DFT results

the Co-Ag compound CoAg$_7$ (Fmmm) was studied in HSE06, where its calculated bandgap energy equals 0.00 eV. GaBAs$_2$ (P3m1) was studied in PBEsol, where its calculated ε(lowest unoccupied) − ε(highest occupied) equals 0.166 eV. The (101) facet of Sr-Ag compound Sr$_2$Ag (I4/mcm) (7.9 Å thin film) was studied in r2SCAN+SOC, where its E$_{vac}$ − E$_F$ equals 2.54 eV. The (100) facet of Ca-Pd-Cu compound Ca$_2$Pd$_2$Cu (Immm) (8.5 Å thin film) was studied in r²SCAN, where its avg. NN distance r$_{NN}$ equals 2.661 Å, its slab thickness between the outermost nuclei equals 6.439 Å and its shortest interatomic distance d$_{min}$ equals 2.488 Å.